DFT results

[PBEsol] InAl3Ga2PAs5 (Cm, monoclinic): electron effective mass m* = 0.07 m_e
[r2SCAN+rVV10] ScGe2Sb3Te8 (Cm, monoclinic), two-dimensional structure, 1 layer (remark: doubtful): VBM depth below vacuum = 4.71 eV
[PBEsol] RuIr7 (Fm-3m, cubic), neutral missing Ru atom (V_{Ru}), 32-atom cell, Ir-rich: formation energy = 1.56 eV
[PBEsol] BaCrS2 (P4/nmm), (100) surface, 9.1 Å film: density of electronic states g(E) within roughly 0.2 eV on either side of the Fermi level = 0.371 states/eV per atom, spin polarization near EF = 95.75 %, maximum spin magnetic moment on a single atom = 3.403 μB
[r2SCAN] SrLaCu2Sb2 (P-3m1, trigonal): V/N = 25.5 Å^3/atom
[BEEF-vdW] RbGeF2Cl (P21/m, monoclinic), Br replacing Cl (Br_{Cl}), 1 in 6 (remark: doubtful: it includes the strain energy of another functional's geometry): energy of substitution = 0.40 eV
[PBEsol] Cd3S2Se(010) surface (Cc, monoclinic), 3.6 Å film: VBM depth below vacuum = 5.69 eV
[LDA] CSi3 (P-4m2, tetragonal): density of electronic states g(E) within roughly 0.4 eV on either side of the Fermi level = 0.089 states/eV per atom